Q: What does r²SCAN+rVV10 give for the Pt(111)/Pca2_1-Hf<sub>0.5</sub>Zr<sub>0.5</sub>O<sub>2</sub>(111)/Pt(111) junction in short circuit (8 cation planes, ordered alloy film, fcc Pt strained in-plane to the film, monodomain with abrupt interfaces, P from cubic fluorite, interface where P ends (points into the electrode)) (remark: not checked against measurements; an electrode reconstructed)?
A: The areal density of contacts from the film's O to the electrode's Pt is 4.4 per nm², the shortest length of contacts from the film's O to the electrode's Pt is 2.07 Å, the mean length of contacts from the film's O to the electrode's Pt is 2.07 Å, the areal density of contacts from the film's Hf to the electrode's Pt is 13.3 per nm², the shortest length of contacts from the film's Hf to the electrode's Pt is 2.87 Å and the mean length of contacts from the film's Hf to the electrode's Pt is 3.28 Å.